Relaxed structures from a DFT study of W on Si's site at the 90° Shockley partial in Si (Fd-3m)

They can include metastable forms and reference structures, such as a clean host or a free molecule. Learned potentials proposed many of the starting structures, and made any amorphous part.

The defect in the dipole's cell (Si575W, charge +1, net moment 1 μB), relaxed in r2SCAN:
576
Lattice="18.8433 -18.9121 -0.0004 21.0148 18.9121 -0.0003 0 0 15.3992" pbc="T T T"
Si 16.439 -12.998 0.04
Si 23.079 -12.991 0.044
Si 18.659 -12.209 0.035
Si 25.253 -12.158 0.038
Si 11.926 -9.846 0.029
Si 7.476 -6.65 0.049
Si 9.706 -5.783 0.045
Si 30.708 5.797 0.039
Si 32.938 6.664 0.045
Si 26.255 9.061 0.002
Si 28.493 9.863 0.031
Si 15.168 12.162 0.028
Si 21.754 12.209 0.031
Si 17.338 12.999 0.026
Si 23.968 12.998 0.043
Si 20.999 -16.152 0.093
Si 16.529 -15.362 0.074
Si 9.697 -3.367 0.066
Si 31.773 -2.839 0.069
Si 5.063 -2.746 0.102
Si 37.844 -0.408 0.116
Si 35.514 0.373 0.127
Si 35.32 2.746 0.078
Si 8.645 2.897 0.128
Si 30.687 3.363 0.081
Si 4.333 3.568 0.098
Si 17.233 15.355 0.071
Si 23.867 15.358 0.081
Si 19.41 16.161 0.072
Si 2.466 0.403 0.178
Si 4.728 -0.392 0.255
Si 9.089 0.619 0.532
Si 31.072 -0.632 0.669
Si 11.361 0.627 1.425
Si 28.895 -0.669 1.605
Si 15.75 -0.396 1.696
Si 26.388 -3.627 1.835
Si 13.152 -3.472 1.825
Si 19.904 -3.543 1.837
Si 28.593 -2.965 1.827
Si 15.454 -2.741 1.823
Si 22.14 -2.737 1.834
Si 22.398 -0.386 1.789
Si 18.016 0.391 1.762
Si 24.647 0.415 1.76
Si 18.289 2.739 1.82
Si 11.774 2.909 1.785
Si 20.524 3.546 1.837
Si 13.99 3.593 1.805
Si 14.052 5.931 1.844
Si 21.937 -9.855 1.92
Si 15.292 -9.838 1.927
Si 28.52 -9.798 1.87
Si 17.524 -9.056 1.917
Si 24.132 -9.053 1.913
Si 30.74 -6.792 1.871
Si 17.56 -6.692 1.878
Si 24.147 -6.713 1.877
Si 26.349 -5.955 1.859
Si 32.907 -5.959 1.943
Si 13.087 -5.852 1.879
Si 19.794 -5.902 1.873
Si 24.956 2.758 1.851
Si 27.248 3.506 1.872
Si 20.632 5.905 1.87
Si 27.328 5.88 1.901
Si 16.259 6.696 1.865
Si 22.864 6.699 1.883
Si 9.684 6.798 1.862
Si 16.282 9.041 1.901
Si 22.899 9.062 1.916
Si 11.905 9.804 1.87
Si 18.477 9.85 1.91
Si 25.129 9.85 1.931
Si 18.44 12.206 1.946
Si 17.673 -16.147 2.004
Si 19.875 -15.356 2.007
Si 13.083 -13.013 1.973
Si 19.774 -13.001 1.966
Si 15.311 -12.209 1.961
Si 21.973 -12.207 1.962
Si 10.813 -9.021 1.956
Si 10.828 -6.616 1.958
Si 6.318 -5.883 1.978
Si 32.853 -3.614 1.997
Si 6.245 -3.511 2.013
Si 34.988 -2.754 2.009
Si 8.466 -2.646 2.026
Si 38.942 0.401 2.048
Si 31.94 2.675 2.031
Si 5.434 2.77 2.032
Si 34.167 3.526 2.003
Si 7.564 3.661 2.039
Si 7.505 5.992 1.969
Si 29.589 6.63 1.96
Si 29.609 9.038 1.956
Si 25.107 12.22 1.962
Si 20.636 13.003 1.957
Si 20.526 15.36 1.996
Si 22.723 16.153 2.007
Si 1.363 -0.404 2.073
Si 34.568 -0.415 2.146
Si 5.802 0.424 2.199
Si 8.082 -0.31 2.389
Si 32.295 0.339 2.391
Si 12.379 -0.303 3.422
Si 27.985 0.321 3.556
Si 14.677 0.404 3.599
Si 12.029 -2.644 3.742
Si 19.083 -0.401 3.703
Si 25.712 -0.402 3.662
Si 21.334 0.409 3.72
Si 14.999 2.748 3.723
Si 17.224 3.531 3.748
Si 10.771 3.757 3.736
Si 18.635 -9.842 3.848
Si 25.221 -9.83 3.842
Si 20.85 -9.052 3.841
Si 27.419 -9.057 3.799
Si 14.169 -9.045 3.848
Si 14.2 -6.664 3.809
Si 20.881 -6.693 3.805
Si 27.42 -6.738 3.786
Si 29.641 -6.065 3.787
Si 16.455 -5.901 3.799
Si 23.095 -5.893 3.799
Si 29.642 -3.763 3.764
Si 16.556 -3.539 3.756
Si 23.193 -3.536 3.768
Si 18.818 -2.752 3.759
Si 25.411 -2.75 3.754
Si 28.383 2.666 3.775
Si 21.604 2.76 3.765
Si 23.861 3.554 3.778
Si 17.327 5.886 3.783
Si 23.967 5.916 3.809
Si 10.777 6.062 3.775
Si 12.998 6.735 3.774
Si 19.54 6.693 3.798
Si 26.219 6.689 3.828
Si 13.002 9.055 3.795
Si 19.574 9.052 3.829
Si 15.196 9.837 3.823
Si 21.787 9.848 3.844
Si 20.997 -16.152 3.938
Si 16.547 -15.347 3.926
Si 16.451 -12.987 3.89
Si 23.077 -12.994 3.893
Si 18.667 -12.202 3.886
Si 25.251 -12.163 3.888
Si 11.929 -9.843 3.879
Si 7.476 -6.649 3.898
Si 9.707 -5.782 3.895
Si 9.697 -3.367 3.916
Si 31.765 -2.877 3.944
Si 5.064 -2.745 3.946
Si 35.349 2.765 3.937
Si 30.716 3.39 3.925
Si 4.332 3.566 3.945
Si 30.712 5.805 3.898
Si 32.944 6.669 3.895
Si 26.253 9.067 3.856
Si 28.493 9.863 3.881
Si 15.166 12.175 3.859
Si 21.756 12.209 3.875
Si 17.341 12.999 3.875
Si 23.969 13 3.889
Si 17.244 15.352 3.922
Si 23.869 15.36 3.925
Si 19.418 16.162 3.929
Si 37.922 -0.396 4.004
Si 2.458 0.402 4.005
Si 35.66 0.407 4.044
Si 8.643 2.897 3.977
Si 4.722 -0.391 4.088
Si 31.307 -0.608 4.385
Si 9.086 0.619 4.381
Si 11.358 0.627 5.274
Si 29.066 -0.62 5.364
Si 15.753 -0.396 5.553
Si 22.414 -0.387 5.641
Si 18.02 0.392 5.627
Si 24.67 0.408 5.609
Si 11.773 2.909 5.635
Si 28.518 -9.803 5.721
Si 30.739 -6.798 5.717
Si 17.561 -6.69 5.73
Si 24.163 -6.697 5.727
Si 19.794 -5.9 5.726
Si 26.369 -5.93 5.708
Si 13.089 -5.85 5.729
Si 26.43 -3.592 5.68
Si 13.153 -3.47 5.676
Si 19.902 -3.542 5.692
Si 28.644 -2.907 5.664
Si 15.456 -2.741 5.676
Si 22.136 -2.736 5.69
Si 18.287 2.741 5.675
Si 24.97 2.754 5.694
Si 20.522 3.547 5.694
Si 27.268 3.494 5.705
Si 13.989 3.593 5.656
Si 14.051 5.932 5.696
Si 20.631 5.906 5.723
Si 27.335 5.873 5.745
Si 16.26 6.693 5.708
Si 22.862 6.701 5.738
Si 9.682 6.794 5.713
Si 16.285 9.035 5.736
Si 11.903 9.8 5.719
Si 13.091 -13.007 5.823
Si 19.785 -12.991 5.816
Si 15.318 -12.204 5.811
Si 21.982 -12.198 5.812
Si 15.295 -9.833 5.777
Si 21.946 -9.845 5.771
Si 17.527 -9.052 5.768
Si 10.815 -9.017 5.805
Si 24.142 -9.04 5.763
Si 10.829 -6.613 5.808
Si 32.918 -5.991 5.794
Si 6.315 -5.879 5.825
Si 32.864 -3.659 5.84
Si 7.503 5.989 5.82
Si 29.592 6.643 5.809
Si 29.609 9.046 5.808
Si 22.897 9.064 5.768
Si 18.48 9.845 5.756
Si 25.127 9.853 5.784
Si 18.449 12.198 5.788
Si 25.105 12.224 5.813
Si 20.644 12.998 5.804
Si 20.543 15.353 5.84
Si 17.694 -16.137 5.855
Si 19.891 -15.346 5.858
Si 6.241 -3.507 5.862
Si 34.991 -2.763 5.854
Si 8.463 -2.645 5.875
Si 1.415 -0.4 5.931
Si 39.029 0.416 5.905
Si 31.959 2.666 5.875
Si 5.429 2.768 5.882
Si 34.179 3.533 5.853
Si 7.56 3.658 5.889
Si 22.736 16.152 5.857
Si 34.622 -0.415 6.002
Si 5.787 0.421 6.046
Si 8.073 -0.309 6.236
Si 32.348 0.327 6.215
Si 12.374 -0.303 7.27
Si 28.077 0.324 7.365
Si 14.669 0.405 7.447
Si 25.782 -0.394 7.496
Si 27.421 -9.052 7.648
Si 27.426 -6.733 7.635
Si 29.646 -6.059 7.631
Si 23.105 -5.884 7.649
Si 29.656 -3.756 7.604
Si 16.56 -3.536 7.609
Si 23.212 -3.527 7.615
Si 18.825 -2.75 7.615
Si 25.434 -2.735 7.598
Si 12.026 -2.644 7.591
Si 19.107 -0.4 7.562
Si 21.373 0.405 7.585
Si 14.996 2.747 7.573
Si 28.403 2.671 7.619
Si 21.615 2.758 7.616
Si 17.219 3.537 7.6
Si 23.875 3.546 7.627
Si 10.769 3.756 7.586
Si 17.323 5.893 7.634
Si 10.776 6.061 7.627
Si 12.995 6.738 7.626
Si 19.538 6.695 7.649
Si 12.999 9.059 7.648
Si 16.46 -12.98 7.74
Si 23.079 -12.992 7.745
Si 18.675 -12.196 7.736
Si 25.252 -12.16 7.739
Si 11.932 -9.837 7.729
Si 18.642 -9.837 7.698
Si 25.224 -9.826 7.692
Si 14.173 -9.04 7.698
Si 20.857 -9.045 7.691
Si 14.202 -6.66 7.659
Si 20.89 -6.687 7.655
Si 7.472 -6.642 7.746
Si 16.459 -5.898 7.65
Si 9.705 -5.78 7.744
Si 30.721 5.817 7.742
Si 23.971 5.91 7.659
Si 26.223 6.68 7.674
Si 32.952 6.678 7.743
Si 19.573 9.052 7.68
Si 26.254 9.063 7.705
Si 15.206 9.807 7.667
Si 21.785 9.85 7.696
Si 28.489 9.875 7.726
Si 15.189 12.133 7.693
Si 21.755 12.21 7.729
Si 17.355 12.984 7.718
Si 23.968 13.001 7.743
Si 20.999 -16.151 7.794
Si 16.564 -15.339 7.776
Si 9.694 -3.365 7.765
Si 31.793 -2.912 7.78
Si 5.064 -2.745 7.801
Si 37.989 -0.396 7.836
Si 35.37 2.77 7.781
Si 8.641 2.897 7.828
Si 30.729 3.401 7.759
Si 4.334 3.568 7.798
Si 17.267 15.336 7.753
Si 23.869 15.36 7.781
Si 19.436 16.156 7.769
Si 2.468 0.404 7.876
Si 35.759 0.42 7.852
Si 4.728 -0.391 7.953
Si 31.356 -0.639 8.187
Si 9.081 0.619 8.23
Si 11.354 0.626 9.124
Si 29.141 -0.599 9.213
Si 15.748 -0.395 9.397
Si 26.449 -3.577 9.527
Si 13.151 -3.469 9.525
Si 19.92 -3.536 9.543
Si 28.664 -2.879 9.499
Si 15.452 -2.74 9.524
Si 22.163 -2.73 9.543
Si 22.483 -0.386 9.505
Si 18.012 0.395 9.467
Si 24.78 0.397 9.484
Si 18.287 2.744 9.522
Si 24.989 2.751 9.547
Si 11.771 2.907 9.485
Si 20.524 3.549 9.54
Si 13.987 3.592 9.505
Si 14.051 5.93 9.544
Si 15.301 -9.827 9.627
Si 21.949 -9.841 9.622
Si 28.519 -9.797 9.571
Si 17.533 -9.047 9.618
Si 24.146 -9.033 9.613
Si 30.738 -6.778 9.571
Si 17.569 -6.685 9.58
Si 24.174 -6.689 9.577
Si 32.945 -6.049 9.623
Si 19.805 -5.895 9.577
Si 26.38 -5.916 9.556
Si 13.087 -5.849 9.579
Si 32.922 -3.735 9.631
Si 27.281 3.484 9.554
Si 20.631 5.908 9.571
Si 27.34 5.868 9.595
Si 16.258 6.695 9.565
Si 22.863 6.7 9.585
Si 29.586 6.663 9.641
Si 9.683 6.798 9.564
Si 16.283 9.038 9.598
Si 22.898 9.063 9.617
Si 29.605 9.06 9.649
Si 11.9 9.814 9.574
Si 18.48 9.843 9.609
Si 25.128 9.85 9.632
Si 18.448 12.195 9.643
Si 17.687 -16.142 9.713
Si 19.886 -15.348 9.713
Si 13.102 -12.996 9.67
Si 19.783 -12.992 9.669
Si 15.327 -12.196 9.659
Si 21.982 -12.196 9.664
Si 10.814 -9.013 9.653
Si 10.828 -6.61 9.657
Si 6.316 -5.881 9.679
Si 6.242 -3.509 9.715
Si 35.025 -2.786 9.683
Si 8.464 -2.645 9.727
Si 31.983 2.7 9.706
Si 5.432 2.77 9.734
Si 34.201 3.546 9.699
Si 7.562 3.661 9.741
Si 7.504 5.993 9.671
Si 25.106 12.221 9.664
Si 20.641 12.999 9.659
Si 20.537 15.355 9.697
Si 22.731 16.153 9.713
Si 1.4 -0.4 9.8
Si 34.755 -0.424 9.788
Si 39.003 0.41 9.784
Si 5.795 0.423 9.904
Si 32.535 0.381 9.877
Si 8.077 -0.309 10.091
Si 12.374 -0.303 11.12
Si 28.308 0.292 11.335
Si 14.67 0.404 11.296
Si 12.026 -2.644 11.442
Si 19.096 -0.399 11.395
Si 25.919 -0.402 11.391
Si 21.357 0.408 11.406
Si 14.997 2.747 11.422
Si 17.22 3.536 11.449
Si 10.77 3.756 11.436
Si 18.64 -9.84 11.549
Si 25.232 -9.814 11.543
Si 14.173 -9.039 11.546
Si 20.858 -9.044 11.542
Si 27.431 -9.035 11.499
Si 14.202 -6.659 11.508
Si 20.897 -6.685 11.505
Si 27.44 -6.707 11.487
Si 29.657 -6.008 11.49
Si 16.458 -5.898 11.498
Si 23.116 -5.878 11.5
Si 29.645 -3.682 11.471
Si 16.558 -3.536 11.454
Si 23.236 -3.521 11.47
Si 18.821 -2.749 11.457
Si 25.472 -2.728 11.46
Si 28.424 2.669 11.47
Si 21.615 2.759 11.46
Si 23.877 3.548 11.47
Si 17.324 5.892 11.487
Si 23.972 5.911 11.505
Si 10.777 6.061 11.475
Si 12.996 6.735 11.474
Si 19.538 6.695 11.499
Si 26.225 6.679 11.521
Si 13 9.056 11.494
Si 19.572 9.053 11.533
Si 15.201 9.82 11.53
Si 21.786 9.849 11.546
Si 21.002 -16.149 11.646
Si 16.544 -15.353 11.632
Si 16.45 -12.99 11.592
Si 23.082 -12.987 11.595
Si 18.668 -12.201 11.588
Si 25.256 -12.151 11.589
Si 11.934 -9.831 11.577
Si 7.474 -6.648 11.599
Si 9.705 -5.782 11.595
Si 9.695 -3.366 11.616
Si 31.855 -3.021 11.555
Si 35.342 2.746 11.642
Si 30.707 3.461 11.566
Si 4.336 3.571 11.649
Si 30.716 5.856 11.566
Si 32.953 6.686 11.586
Si 26.255 9.061 11.554
Si 28.492 9.866 11.581
Si 15.176 12.152 11.572
Si 21.754 12.208 11.58
Si 17.35 12.98 11.574
Si 23.968 12.999 11.593
Si 17.254 15.328 11.613
Si 23.868 15.359 11.633
Si 19.423 16.155 11.629
Si 5.064 -2.746 11.653
Si 37.931 -0.402 11.719
Si 2.467 0.404 11.733
Si 8.643 2.897 11.678
Si 31.888 -0.73 11.828
Si 4.728 -0.392 11.806
Si 35.662 0.383 11.769
Si 9.085 0.619 12.082
Si 11.357 0.627 12.974
Si 15.75 -0.396 13.244
Si 22.438 -0.388 13.32
Si 18.015 0.393 13.311
Si 24.712 0.4 13.275
Si 11.773 2.909 13.335
Si 28.517 -9.801 13.419
Si 30.732 -6.792 13.416
Si 17.56 -6.693 13.427
Si 24.192 -6.669 13.429
Si 13.087 -5.851 13.429
Si 19.795 -5.902 13.422
Si 26.406 -5.882 13.412
Si 13.152 -3.471 13.374
Si 19.907 -3.542 13.384
Si 26.509 -3.528 13.392
Si 28.741 -2.781 13.413
Si 15.454 -2.741 13.372
Si 22.146 -2.735 13.38
Si 29.382 -0.468 13.356
Si 18.288 2.742 13.37
Si 24.982 2.748 13.388
Si 20.524 3.548 13.386
Si 27.281 3.482 13.403
Si 13.989 3.593 13.355
Si 14.051 5.931 13.394
Si 20.632 5.907 13.42
Si 27.339 5.865 13.442
Si 16.258 6.697 13.416
Si 22.864 6.7 13.433
Si 9.683 6.795 13.412
Si 11.9 9.804 13.416
Si 13.07 -13.019 13.519
Si 19.783 -12.991 13.518
Si 15.306 -12.218 13.509
Si 21.984 -12.192 13.513
Si 15.287 -9.842 13.476
Si 21.955 -9.834 13.471
Si 17.522 -9.059 13.467
Si 10.814 -9.018 13.505
Si 24.155 -9.02 13.463
Si 10.828 -6.614 13.508
Si 32.915 -6.007 13.505
Si 6.317 -5.882 13.529
Si 34.992 -2.779 13.533
Si 31.874 2.693 13.499
Si 7.504 5.991 13.519
Si 29.593 6.639 13.503
Si 16.282 9.04 13.454
Si 29.609 9.043 13.507
Si 22.898 9.063 13.467
Si 18.478 9.846 13.463
Si 25.129 9.85 13.481
Si 18.443 12.2 13.5
Si 25.106 12.22 13.513
Si 20.639 12.997 13.51
Si 20.531 15.352 13.549
Si 17.684 -16.144 13.561
Si 19.884 -15.348 13.561
Si 32.868 -3.678 13.55
Si 6.242 -3.51 13.565
Si 8.464 -2.646 13.577
Si 34.359 -0.482 13.585
Si 38.992 0.407 13.636
Si 5.433 2.769 13.584
Si 34.152 3.511 13.551
Si 7.563 3.659 13.59
Si 22.727 16.151 13.564
Si 1.393 -0.404 13.65
Si 5.797 0.422 13.754
Si 8.08 -0.31 13.941
W 31.87 0.278 13.94
Si 12.377 -0.304 14.969
Si 27.968 0.332 15.126
Si 14.673 0.404 15.144
Si 19.094 -0.402 15.242
Si 25.703 -0.394 15.221
Si 27.423 -9.05 15.347
Si 27.429 -6.728 15.337
Si 29.65 -6.059 15.338
Si 16.455 -5.902 15.347
Si 23.099 -5.89 15.345
Si 29.659 -3.752 15.325
Si 16.557 -3.539 15.303
Si 23.203 -3.534 15.309
Si 18.82 -2.752 15.305
Si 25.424 -2.742 15.299
Si 12.027 -2.645 15.291
Si 21.353 0.407 15.25
Si 14.998 2.747 15.271
Si 21.613 2.758 15.308
Si 17.221 3.535 15.298
Si 23.873 3.548 15.316
Si 10.772 3.757 15.285
Si 17.325 5.891 15.336
Si 10.777 6.062 15.325
Si 12.997 6.737 15.323
Si 19.539 6.695 15.349
Si 12.999 9.058 15.343
Si 18.633 -9.847 15.396
Si 25.226 -9.824 15.392
Si 20.85 -9.053 15.389
Si 14.166 -9.048 15.397
Si 14.199 -6.666 15.357
Si 20.884 -6.694 15.351
Si 28.356 2.668 15.355
Si 23.972 5.911 15.353
Si 26.224 6.68 15.369
Si 19.572 9.053 15.383
Si 15.197 9.828 15.383
Si 21.786 9.849 15.396
